{"formula": "a-InGaZnO4 (cooling rate 3 K/ps)", "case": "Zn atom (with a share of the trapped electrons; neighbours O at 1.97, 1.99 and 2.17 Å; nearest metal Ga at 2.66 Å; 1.49 Å from the defect) at an O vacancy (charge 0; the missing O was bonded to 1 Ga and 2 Zn; nearest metals Zn at 1.5 Å, Ga at 1.7 Å, Zn at 1.9 Å, Zn at 3.2 Å and Zn at 3.5 Å)", "xc": "r2SCAN ΔSCF", "remark": "not checked against measurements; a learned potential made the glass", "core-level Zn 2p binding-energy shift (relative to its element's mean in the defect-free film) [eV]": 0.13}
{"formula": "amorphous In-Ga-Zn oxide (In:Ga:Zn = 4:2:3)", "case": "Zn atom (neighbours O at 1.93, 1.98, 1.99 and 2.02 Å; nearest metal Zn at 3.08 Å), defect-free, quenched sample 3", "xc": "r2SCAN ΔSCF", "remark": "not checked against measurements; a learned potential made the glass", "core-level Zn 2p binding-energy shift (relative to its element's mean in the defect-free film) [eV]": -0.36}
{"formula": "ZnO", "case": "N dopant on an O site paired with an O vacancy (NO–VO), charge -1, atom: Zn with 1 N at 1.91 Å and 2 O at 2.02 Å, 1.8 Å from the defect", "xc": "HSE06 ΔSCF on r2SCAN geometries", "remark": "such values missed their lab check, which had only other elements", "core-level Zn 2p binding-energy shift (relative to the perfect crystal) [eV]": -0.57}
{"formula": "amorphous Ga-Zn oxide (Ga:Zn = 1:5)", "case": "Zn atom (neighbours O at 1.94, 2.10 and 2.13 Å; H at 1.68 Å; nearest metal Zn at 2.71 Å; 1.68 Å from the defect) at interstitial H (charge -1; as H on metal; nearest metals Zn at 1.7 Å, Zn at 2.0 Å, Zn at 2.2 Å, Zn at 3.0 Å and Ga at 3.2 Å)", "xc": "LAK ΔSCF on r2SCAN geometries", "remark": "not checked against measurements; a learned potential made the glass; usually not the lowest form at this charge; without the cell's charged background, about 0.2 eV higher per unit of positive charge", "core-level Zn 2p binding-energy shift (relative to its element's mean in the defect-free film) [eV]": 0.03}
{"formula": "amorphous In-Ga-Zn oxide (In:Ga:Zn = 1:2:1)", "case": "metal atom (of those within 4 Å) whose 1s level changes most at an O vacancy (charge +2)", "xc": "HSE06 ΔSCF on r2SCAN geometries", "remark": "not checked against measurements; a learned potential made the glass; without the cell's charged background, about 0.2 eV higher per unit of positive charge; some sites include a lasting rearrangement of the glass", "core-level Zn 2p binding-energy shift (relative to its element's mean in the defect-free film, mean over 5 sites where that is Zn) [eV]": 0.54, "core-level Zn 2p binding-energy shift (relative to its element's mean in the defect-free film, lowest of 5 sites where that is Zn) [eV]": -0.26, "core-level Zn 2p binding-energy shift (relative to its element's mean in the defect-free film, highest of 5 sites where that is Zn) [eV]": 0.95}
{"formula": "amorphous oxide with a metal composition of In:Ga:Zn = 5:1:6", "case": "Zn atom (with a share of the trapped electrons; neighbours O at 1.98, 1.98 and 1.99 Å; nearest metal In at 2.61 Å; 4.49 Å from the defect) at an O vacancy holding one H (charge -1; as H on metal; the missing O was bonded to 1 In, 1 Ga and 1 Zn; nearest metals Ga at 1.6 Å, In at 2.2 Å, Zn at 2.9 Å, In at 3.3 Å and In at 3.5 Å)", "xc": "HSE06 ΔSCF on r2SCAN geometries", "remark": "not checked against measurements; a learned potential made the glass; it may ionize in a larger cell; metals trap two of the electrons, and in HSE06 such forms are almost never as stable as charge +1; without the cell's charged background, about 0.2 eV higher per unit of positive charge", "core-level Zn 2p binding-energy shift (relative to its element's mean in the defect-free film) [eV]": -0.56}
{"formula": "a-GaZnO (Ga:Zn = 1:1)", "case": "Zn atom (neighbours O at 1.90, 1.91, 1.91 and 2.35 Å; nearest metal Ga at 2.87 Å; 2.34 Å from the defect) at interstitial H (charge +1; as a hydroxyl; nearest metals Zn at 2.3 Å, Zn at 2.4 Å, Zn at 2.5 Å, Zn at 2.8 Å and Zn at 3.2 Å)", "xc": "r2SCAN ΔSCF", "remark": "not checked against measurements; a learned potential made the glass; without the cell's charged background, about 0.2 eV higher per unit of positive charge", "core-level Zn 2p binding-energy shift (relative to its element's mean in the defect-free film) [eV]": -0.18}
{"formula": "amorphous oxide with a metal composition of In:Ga:Zn = 2:1:1", "case": "Zn atom (neighbours O at 1.96, 1.97, 2.01 and 2.05 Å; nearest metal Ga at 2.91 Å; 2.12 Å from the defect) at an O vacancy (charge +2; the missing O was bonded to 2 In and 2 Zn; nearest metals Zn at 1.8 Å, Zn at 2.1 Å, In at 2.3 Å, In at 2.7 Å and Ga at 3.3 Å)", "xc": "HSE06 ΔSCF on r2SCAN geometries", "remark": "not checked against measurements; a learned potential made the glass; includes a lasting rearrangement of the glass; without the cell's charged background, about 0.2 eV higher per unit of positive charge", "core-level Zn 2p binding-energy shift (relative to its element's mean in the defect-free film) [eV]": 0.23}